Calculated properties

According to SevenNet-l3i5 (machine-learned potential), a zinc-for-indium substitution in rhombohedral ordered PdIn0.75Al0.25 (R3) (1 in 12) has a ΔE_sub of -0.02 eV.

At the LAK level, tetragonal Na2AgCl3(1 0 0) (I4/mmm) (7.8 Å film) shows an E_vac − E_VBM of 5.56 eV.